We ran DFT (PBEsol) on Mg2As2O7 (space group #2) (using the Mg2V2O7 cell parameters) and found that its average nearest-neighbor distance is 1.753 Å and its As-site bond length averaged over the 4 nearest neighbours is 1.720 Å.
When gamma-TiAl (under uniaxial strain of +2.25% in the [110] direction, other dimensions fixed) is calculated with DFT (r2SCAN), the average nearest-neighbor distance is 2.841 Å, the minimum first-shell coordination distance d_min of Ti is 2.841 Å and the maximum distance from Ti to its first-shell neighbors is 2.872 Å.
When Fe3Pb2 (space group #166) (using the Fe3Sn2 cell parameters) is calculated with DFT (PBEsol), the average nearest-neighbor distance is 2.535 Å and the Pb-site bond length averaged over the 9 nearest neighbours is 2.774 Å.
When Sr3LaRuZnO8 (space group #38) (ε_biax = +1.6% in the (100) plane, all other strains zero) is calculated with DFT (r2SCAN), the average nearest-neighbor distance is 2.136 Å, the minimum first-shell coordination distance d_min of O is 1.930 Å and the maximum distance from O to its first-shell neighbors is 2.416 Å.
We ran HSE06+D3 on paraelectric thiourea (CH4N2S) (under uniaxial strain of +2.4% in the [001] direction, other dimensions fixed) and found that its average nearest-neighbor distance is 1.139 Å, its minimum first-shell coordination distance d_min of S is 1.705 Å and its maximum distance from S to its first-shell neighbors is 1.705 Å.
When CdMnOS (space group #59) (magnetic moments in a 90° spiral) is calculated with DFT (PBEsol), the average nearest-neighbor distance is 2.293 Å.
We ran r2SCAN+rVV10 on Pb2Sn6Se7S (space group Cm) (+2% biaxial strain in the (010) plane, other dimensions held) and found that its average nearest-neighbor distance is 2.726 Å, its minimum first-shell coordination distance d_min of Se is 2.693 Å and its maximum distance from Se to its first-shell neighbors is 3.286 Å.
When ScRuZn5 (space group P4/mmm) (+2.4% biaxial strain in the (001) plane, other dimensions held) is calculated with DFT (r2SCAN), the average nearest-neighbor distance is 2.642 Å and the minimum first-shell coordination distance d_min of Sc is 2.866 Å.
When Ge2N2O (space group Cmc21) (+3.38% shear strain between [100] and [010]) is calculated with hybrid DFT (HSE06), the average nearest-neighbor distance is 1.778 Å, the minimum first-shell coordination distance d_min of N is 1.816 Å and the maximum distance from N to its first-shell neighbors is 1.832 Å.
When RhPd3 (space group #59) (using the RhNi3 cell parameters) is calculated with DFT (PBEsol), the average nearest-neighbor distance is 2.512 Å and the Pd-site bond length averaged over the 12 nearest neighbours is 2.521 Å.
We ran hybrid DFT (HSE06) on Sr2LuNbO6 (space group C2/m) (on the lattice of Sr2LaNbO6) and found that its average nearest-neighbor distance is 2.176 Å and its Lu-site bond length averaged over the 6 nearest neighbours is 2.275 Å.
We ran r2SCAN+D3(BJ) on BiS (space group P-3m1) (+2.4% shear strain between [1-100] and [0001]) and found that its average nearest-neighbor distance is 2.815 Å, its minimum first-shell coordination distance d_min of Bi is 2.727 Å and its maximum distance from Bi to its first-shell neighbors is 3.001 Å.
We ran hybrid DFT (HSE06) on Ge2Te5 (space group #12) (+1.8% shear deformation between [100] and [010]) and found that its average nearest-neighbor distance is 2.734 Å, its minimum first-shell coordination distance d_min of Te is 2.639 Å and its maximum distance from Te to its first-shell neighbors is 3.302 Å.
When ordered In0.2Ga0.8P0.8Sb0.2 (space group #160) (using the InAl4P4Sb cell parameters) is calculated with DFT (r2SCAN), the average nearest-neighbor distance is 2.397 Å and the Ga-site bond length averaged over the 4 nearest neighbours is 2.440 Å.
When rock-salt YSe (under uniaxial strain of +1.6% in the [001] direction, other dimensions fixed) is calculated with DFT (r2SCAN), the average nearest-neighbor distance is 2.880 Å, the minimum first-shell coordination distance d_min of Y is 2.880 Å and the maximum distance from Y to its first-shell neighbors is 2.926 Å.
We ran DFT (PBEsol) on Au5Ni4 (space group #12) (using the Pt5Ni4 cell parameters) and found that its average nearest-neighbor distance is 2.592 Å and its Au-site bond length averaged over the 12 nearest neighbours is 2.654 Å.
We ran DFT (r2SCAN) on HgInGa4Se8 (space group #111) (ε_biax = +1% in the (001) plane, all other strains zero) and found that its average nearest-neighbor distance is 2.498 Å, its minimum first-shell coordination distance d_min of Se is 2.455 Å and its maximum distance from Se to its first-shell neighbors is 2.689 Å.
We ran DFT (PBEsol) on Mn4Pd5 (space group #139) (using the Mn4Co5 cell parameters) and found that its average nearest-neighbor distance is 2.257 Å and its Pd-site bond length averaged over the 8 nearest neighbours is 2.501 Å.
We ran DFT (PBEsol) on Cr2Cu2SbS6 (space group #12) (magnetic moments in a 120° spiral) and found that its average nearest-neighbor distance is 2.232 Å.
When Ga3Sb4BN8 (space group #156) (using the Ga3Al4BN8 cell parameters) is calculated with DFT (r2SCAN), the average nearest-neighbor distance is 1.842 Å and the Sb-site bond length averaged over the 4 nearest neighbours is 2.053 Å.
We ran DFT (r2SCAN) on Mg2RuCu (space group P4/mmm) (+3% biaxial strain in the (110) plane, other dimensions held) and found that its average nearest-neighbor distance is 2.752 Å, its minimum first-shell coordination distance d_min of Ru is 2.752 Å and its maximum distance from Ru to its first-shell neighbors is 3.033 Å.
We ran hybrid DFT (HSE06) on Ba3Mg2Cu2As4 (space group P-3m1) (+2% uniaxial strain along [11-20], other dimensions held) and found that its average nearest-neighbor distance is 2.819 Å, its minimum first-shell coordination distance d_min of Mg is 2.688 Å and its maximum distance from Mg to its first-shell neighbors is 2.712 Å.
When Pd6CoSi7 (space group #123) (using the Ni6CoSi7 cell parameters) is calculated with DFT (PBEsol), the average nearest-neighbor distance is 2.406 Å and the Pd-site bond length averaged over the 8 nearest neighbours is 2.444 Å.
When hcp Al (under uniaxial strain of +1.6% in the [0001] direction, other dimensions fixed) is calculated with DFT (r2SCAN) (remark: doubtful: the k-mesh, or the interpolation on it, may be too coarse), the average nearest-neighbor distance is 2.821 Å, the minimum first-shell coordination distance d_min of Al is 2.821 Å and the maximum distance from Al to its first-shell neighbors is 2.861 Å.
When In3Ag2Co2Sb3 (space group #156) (under uniaxial strain of -3.6% in the [1-100] direction, other dimensions fixed) is calculated with DFT (r2SCAN), the average nearest-neighbor distance is 2.634 Å, the minimum first-shell coordination distance d_min of In is 2.592 Å and the maximum distance from In to its first-shell neighbors is 3.123 Å.
When TiNb2Pt4Al (space group R-3m) (on the lattice of TiNb2Ru4Al) is calculated with DFT (r2SCAN), the average nearest-neighbor distance is 2.525 Å and the Pt-site bond length averaged over the 8 nearest neighbours is 2.706 Å.
When LuGaH4F2 (space group #139) is calculated with DFT (PBEsol) (remark: doubtful), the average nearest-neighbor distance is 1.821 Å.
When WAl2OF5 (space group #107) (using the WTl2OF5 cell parameters) is calculated with DFT (r2SCAN), the average nearest-neighbor distance is 2.064 Å and the Al-site bond length averaged over the 12 nearest neighbours is 3.100 Å.
When Sn3Te4 (space group #166) (ε_biax = +1.5% in the (0001) plane, all other strains zero) is calculated with r2SCAN+rVV10, the average nearest-neighbor distance is 2.957 Å, the minimum first-shell coordination distance d_min of Te is 2.929 Å and the maximum distance from Te to its first-shell neighbors is 2.995 Å.
When Zr2B3 (space group #63) (under uniaxial strain of +2% in the [001] direction, other dimensions fixed) is calculated with DFT (r2SCAN), the average nearest-neighbor distance is 2.130 Å, the minimum first-shell coordination distance d_min of B is 1.837 Å and the maximum distance from B to its first-shell neighbors is 1.883 Å.
We ran r2SCAN+rVV10 on PbGe3Se6 (space group #6) (+4.5% shear deformation between [100] and [010]) and found that its average nearest-neighbor distance is 2.560 Å, its minimum first-shell coordination distance d_min of Se is 2.454 Å and its maximum distance from Se to its first-shell neighbors is 3.541 Å.
We ran DFT (r2SCAN) on LuHgSn2 (space group P4/nmm) (on the lattice of LuGaSn2) and found that its average nearest-neighbor distance is 3.074 Å and its Hg-site bond length averaged over the 12 nearest neighbours is 3.130 Å.